[HSE06] SrIn2 (space group P63/mmc), r2SCAN structure: product ρλ of resistivity and mean free path (constant mean free path, along a) = 90.7 ×10⁻¹⁶ Ω m², product ρλ of resistivity and mean free path (constant mean free path, along c) = 213 ×10⁻¹⁶ Ω m², product ρλ of resistivity and mean free path (constant mean free path, from the conductivity's mean over directions) = 112 ×10⁻¹⁶ Ω m²
[r²SCAN+rVV10//rev-vdW-DF2] dissociation of adsorbed CH3CH2CH2C into CH3CH2CHC* and H* on Si-terminated CoSi2(111) (remark: not checked against measurements): reaction energy (each species adsorbed separately) = -0.16 eV
[transition-state theory on ωB97M-V//r²SCAN+rVV10] amorphous Si3N4 with 4.3 F and 4.3 NH per nm², Mo(CO)6 adsorbed, 1.16 nm² cell, gas at 10 Pa (remark: not checked against measurements; one patch of a glass that a learned potential made; the slab has a lower form): log10 of the equilibrium fractional coverage by the intact molecule, ignoring reactions (250 °C) = -7.4
[LAK on r²SCAN geometries] a-InGaZnO (In:Ga:Zn = 1:3:6), O atom (bonded to 1 Ga and 2 Zn; 2.89 Å from the defect) at an O vacancy holding one H (charge -1; as H on metal; the missing O was bonded to 1 In and 2 Zn; nearest metals Zn at 1.8 Å, In at 2.1 Å, Zn at 2.8 Å, Zn at 2.8 Å and Zn at 3.0 Å) (remark: such values missed their lab check; a learned potential made the glass; it may ionize in a larger cell; metals trap two of the electrons, and in HSE06 such forms are almost never as stable as charge +1): quadrupole coupling C_Q of ¹⁷O = 2.04 MHz
[HISS] oxygen vacancy, low-density amorphous InGaZnO4, 4.75 g/cc, EF at CBM, ½O2 as reference state, 168-atom structure no. 3 (remark: a learned potential made the glass; not checked against measurements): formation energy at the most stable site (charge +2) = 3.60 eV, formation energy at the most stable site (charge 0) = 2.70 eV
[HSE06 on r²SCAN geometries] amorphous In-Ga-Zn oxide (In:Ga:Zn = 3:1:1), O atom (bonded to 3 In; to 4 In without the defect; 3.44 Å from the defect) at interstitial H (charge +1; as a hydroxyl; nearest metals Ga at 2.5 Å, Zn at 2.6 Å, In at 2.7 Å, In at 2.9 Å and In at 3.1 Å) (remark: such values missed their lab check; a learned potential made the glass): quadrupole coupling C_Q of ¹⁷O = 3.34 MHz
[r²SCAN] single interstitial Mo atom in a-Ta2O5, charge state q = 0, lowest-energy site per supercell, averaged over supercells (remark: a learned potential made the glass): Bader charge of Mo = 1.24 e, net spin moment = 0.7 μB
[HSE06] Si, In–vacancy pair, M_tot = 1 μ_B at q = 0, M_tot = 2 μ_B at q = -1 (remark: it has rearranged away from the named sites; the spin is unsure): mass-weighted displacement ΔQ between the charge states (0/-1) = 0.69 amu^½ Å, largest displacement of an atom between the charge states (0/-1) = 0.03 Å
[HSE06] SH-for-Te substitution in a suspended 2H-MoTe2 monolayer (remark: not checked against measurements): formation energy when neutral (from α-S, H2 gas and solid Te) = -0.12 eV
[r²SCAN] polar Pca2₁ HfO2 containing Mg on 3.12% of cation sites together with compensating O-site vacancies on 1.56% of O sites, film constrained in plane to the (001) net of the polar phase, biaxially strained by -1%, own lowest-energy orientation, alloy modeled by one Hf31MgO63 SQS (remark: not checked against measurements): energy relative to the polar Pca21 film = 0.0 meV per formula unit
[r²SCAN] amorphous In-Ga-Zn oxide (In:Ga:Zn = 4:2:3), Ga atom (with a share of the trapped electrons; neighbours O at 1.89, 1.92 and 1.92 Å; nearest metal Zn at 2.53 Å; 1.62 Å from the defect) at an O vacancy (charge 0; the missing O was bonded to 1 In, 1 Ga and 1 Zn; nearest metals Ga at 1.6 Å, Zn at 1.7 Å, In at 2.3 Å, In at 3.0 Å and Zn at 3.1 Å) (remark: such values missed their lab check; a learned potential made the glass): quadrupole coupling C_Q of ⁷¹Ga = -16.9 MHz, field-gradient asymmetry η = 0.75
[r²SCAN] a-In-Zn-O (cation ratio In:Zn = 1:1), H atom (of a hydroxyl; nearest O at 1.017 and 1.50 Å; its O has Zn at 1.96 Å (which has 4 O), Zn at 2.03 Å (5 O), Zn at 2.07 Å (5 O)) at interstitial H (charge +1; as a hydroxyl; nearest metals Zn at 2.2 Å, Zn at 2.4 Å, Zn at 2.5 Å, In at 2.6 Å and In at 2.7 Å) (remark: such values missed their lab check, which had only other elements; a learned potential made the glass; includes a lasting rearrangement of the glass): quadrupole coupling C_Q of ²H = 0.150 MHz, field-gradient asymmetry η = 0.05
[HSE06 on r²SCAN geometries] amorphous In-Ga-Zn oxide (In:Ga:Zn = 2:1:1), O atom (neighbours In at 2.17 Å (which has 5 O), In at 2.22 Å (6 O), In at 2.27 Å (6 O), In at 2.28 Å (6 O); 4.55 Å from the defect) at an O vacancy holding one H (charge 0; as H on metal; the missing O was bonded to 1 In, 1 Ga and 1 Zn; nearest metals Zn at 2.0 Å, Ga at 2.2 Å, In at 2.2 Å, Ga at 3.0 Å and Zn at 3.5 Å) (remark: a learned potential made the glass; the structure isn't a minimum in HSE06; it may ionize in a larger cell; this form is never the stable one in HSE06): net s spin on the atom (in its PAW sphere) = 0.004 electrons, net p spin on the atom (in its PAW sphere) = 0.029 electrons
[r²SCAN+rVV10] O-deficient, Ca-doped monoclinic HfO2 (P21/c), 6.25% of cation sites holding Ca and 3.12% of O sites empty for charge neutrality, film constrained in plane to the (001) net of the polar phase, biaxially strained by 0%, own lowest-energy orientation, alloy modeled by one Hf30Ca2O62 SQS (remark: not checked against measurements): shortest edge of the pseudocubic cell = 5.023 Å, middle edge of the pseudocubic cell = 5.241 Å, longest edge of the pseudocubic cell = 5.282 Å
[RPBE//r²SCAN+rVV10] fluorine-modified amorphous Al2O3 (bare starting surface, 9.9 substitutions/nm², each replacing one O with 2 F), surface area of 1.11 nm² per cell (remark: a rebuilt layer, which a real surface needn't reach; one patch of a glass that a learned potential made; the slab may be too thin): shift of the vacuum level from the unmodified surface (against the potential deep in the slab) = 1.74 eV
[r²SCAN+rVV10] H-terminated GaN(0001), neutral Al atom on Ga's site, 0.75 ML H coverage, 1.05 nm² surface cell: mean length of the Al atom's bonds to the host (in the top atomic layer (a covered site)) = 1.91 Å, mean length of the Al atom's bonds to the host (in the top atomic layer (a threefold site)) = 1.83 Å, mean length of the Al atom's bonds to the host (in the third atomic layer) = 1.89 Å, mean length of the Al atom's bonds to the host (in the fifth atomic layer) = 1.89 Å